First-principles data

Rb₅NaSOTe [P4mm] | HISS | incompressibility: 15 GPa
Pb₃O₄ [P2₁/c] | M06-HF | theoretical bandgap energy: 8.47 eV; vs measured: Pb3O4 (P42/mbc): band gap = 2.1 eV (n-type)
MnIrBr₆ [R3̄] | HSE06 | magnetic moment: 0.12 Bohr magnetons per atom
In3GaP3As [Cm], -2.4% biaxial strain in the (001) plane | r2SCAN | V/N: 24.2 A^3/atom
ordered In₀.₂₅Al₀.₇₅ [Cmmm] | r2SCAN | V/N: 18.5 A^3/atom
TiRhAl₂ [P4/mmm] | LDA | V/N: 14.2 A^3/atom
MgNb2Ni3 [P4/mmm] | PET-OMat-S (machine-learned potential) | incompressibility: 138 GPa
gamma-Mg₂GeO₄, +3.6% uniaxial deformation along [001] | PBEsol | strain energy: 8.051 meV per atom | uniaxial stress σ (positive in tension): 7.354 GPa
AgLaSn [I4/mmm] | AM05 (remark: doubtful: the average over energy may be far from the value at the Fermi level itself, and can even change the other way) | DOS within ~0.2 eV of E_F: 1.048 states/eV per atom
Zr₂AuAg [Pmmm] | PET-OMat-S (machine-learned potential) (remark: doubtful: it relaxed to a cell whose proportions differ from the given one's by over 8%) | ΔE_f: -0.27 eV atom⁻¹
V₃Zn [P4/mmm] | LDA (remark: without LO-TO splitting) | highest-frequency Γ mode without LO–TO splitting: 316 cm-1
TiAgAu [I4mm] | BEEF-vdW | ΔE_f: -0.14 eV atom⁻¹
MoRu₂Si [P4/mmm] | r2SCAN | incompressibility: 295 GPa
Cu₁₀InSn [C2/m] | OFR2 | DOS within ~0.4 eV of E_F: 0.286 states/eV per atom
BaLaZn4 [P6/mmm] | HSE06 | theoretical bandgap energy: 0.00 eV
GaNbO₄ [P2₁2₁2] | evGW0@r2SCAN | theoretical minimum direct band gap: 4.017 eV